{"compound": "GeScBiTe4", "space_group": "I-4m2, No. 119", "method": "vdW-DF3-opt1", "maximum phonon frequency at Γ (simulation cell) [1/cm]": 215.4}
{"compound": "W6Mo", "space_group": "I4/mmm, No. 139", "method": "WC", "calculated energy band gap [eV]": 0.00}